| Crystal | Symmetry | Case | Functional | Result |
|---|---|---|---|---|
| CaMnF2I2 | R-3m | at the lattice parameters of CaHgF2I2 | LDA | largest local spin magnetic moment μ_spin 4.888 μB |
| TiHfCN | P4/mmm | - | MS2 | DOS near EF (about ±0.2 eV) 0.287 states/eV per atom; Fermi velocity averaged over the Fermi surface 6.899 10⁵ m/s |